r2SCAN+rVV10 predicts that orthorhombic Sr2SnS3 (No. 71) has an electron density-of-states effective mass of 1.1 m_0, a conduction band effective density of states Nc at room temperature of 3.1e+19 cm^-3, an energy difference between the first and second conduction bands of 1.08 eV, an effective hole mass of 0.41 m_0, a density of states effective mass of holes of 2.7 m_0 and an effective density of states in the valence band at room temperature of 1.1e+20 cm^-3.
r2SCAN+rVV10 predicts that KOsCl2F6 (Pmmn) has an electron density-of-states effective mass of 20 m_0, a conduction band effective density of states Nc at room temperature of 2.2e+21 cm^-3, an energy distance to the next-lowest conduction band with the same spin orientation of 0.00 eV, an effective hole mass of 26 m_0, a density of states effective mass of holes of 18 m_0 and an effective density of states in the valence band at room temperature of 2e+21 cm^-3.
r2SCAN+U gives monoclinic Mn2Ge3O8 (No. 12) an electron density-of-states effective mass of 0.34 m_0, a conduction band effective density of states Nc at room temperature of 5e+18 cm^-3, an energy distance to the next-lowest conduction band with the same spin orientation of 1.92 eV, an effective hole mass of 2.9 m_0, a density of states effective mass of holes of 4.0 m_0 and an effective density of states in the valence band at room temperature of 2e+20 cm^-3.
r²SCAN predicts that cubic NaTl2IrF6 (No. 225) has an electron density-of-states effective mass of 1.2 m_0, a conduction band effective density of states Nc at room temperature of 3.4e+19 cm^-3, an energy difference between the first and second conduction bands of 0.99 eV, an effective hole mass of 11 m_0, a density of states effective mass of holes of 33 m_0 and an effective density of states in the valence band at room temperature of 4.7e+21 cm^-3.
r²SCAN predicts that Pb5Zr4TiO15 (P1) has an electron density-of-states effective mass of 2.3 m_0, a conduction band effective density of states Nc at room temperature of 8.5e+19 cm^-3, an energy difference between the first and second conduction bands of 0.12 eV, an effective hole mass of 1.1 m_0, a density of states effective mass of holes of 1.2 m_0 and an effective density of states in the valence band at room temperature of 3.2e+19 cm^-3.
r²SCAN gives monoclinic Sr2Bi2O5 (No. 11) an electron density-of-states effective mass of 1.8 m_0, a conduction band effective density of states Nc at room temperature of 5.8e+19 cm^-3, an energy difference between the first and second conduction bands of 0.15 eV, an effective hole mass of 1.3 m_0, a density of states effective mass of holes of 3.8 m_0 and an effective density of states in the valence band at room temperature of 1.8e+20 cm^-3.
r2SCAN+rVV10 gives K2PbBr4 (Cmmm) an electron density-of-states effective mass of 2.5 m_0, a conduction band effective density of states Nc at room temperature of 9.9e+19 cm^-3, an energy difference between the first and second conduction bands of 0.92 eV, an effective hole mass of 3.4 m_0, a density of states effective mass of holes of 5.6 m_0 and an effective density of states in the valence band at room temperature of 3.3e+20 cm^-3.
r²SCAN gives BaRu(BO3)2 (R-3) an electron density-of-states effective mass of 7.5 m_0, a conduction band effective density of states Nc at room temperature of 5.1e+20 cm^-3, an energy distance to the next-lowest conduction band with the same spin orientation of 0.00 eV, an effective hole mass of 2.8 m_0, a density of states effective mass of holes of 5.7 m_0 and an effective density of states in the valence band at room temperature of 3.4e+20 cm^-3.
r2SCAN+rVV10 gives monoclinic C11H18O3 (No. 4) an electron density-of-states effective mass of 4.5 m_0, a conduction band effective density of states Nc at room temperature of 2.4e+20 cm^-3, an energy difference between the first and second conduction bands of 0.20 eV, an effective hole mass of 18 m_0, a density of states effective mass of holes of 13 m_0 and an effective density of states in the valence band at room temperature of 1.2e+21 cm^-3.
r²SCAN gives monoclinic Ac2MgZrO6 (No. 14) an electron density-of-states effective mass of 3.1 m_0, a conduction band effective density of states Nc at room temperature of 1.4e+20 cm^-3, an energy difference between the first and second conduction bands of 0.06 eV, an effective hole mass of 3.7 m_0, a density of states effective mass of holes of 7.5 m_0 and an effective density of states in the valence band at room temperature of 5.2e+20 cm^-3.
r2SCAN+U+rVV10 predicts that beta-TiCl3 has an electron density-of-states effective mass of 20 m_0, a conduction band effective density of states Nc at room temperature of 2.3e+21 cm^-3, an energy distance to the next-lowest conduction band with the same spin orientation of 0.00 eV, an effective hole mass of 2.5 m_0, a density of states effective mass of holes of 9.1 m_0 and an effective density of states in the valence band at room temperature of 6.9e+20 cm^-3.
r²SCAN predicts that SiO2 (Cmce) has an electron density-of-states effective mass of 0.61 m_0, a conduction band effective density of states Nc at room temperature of 1.2e+19 cm^-3, an energy difference between the first and second conduction bands of 1.68 eV, an effective hole mass of 2.4 m_0, a density of states effective mass of holes of 4.0 m_0 and an effective density of states in the valence band at room temperature of 2e+20 cm^-3.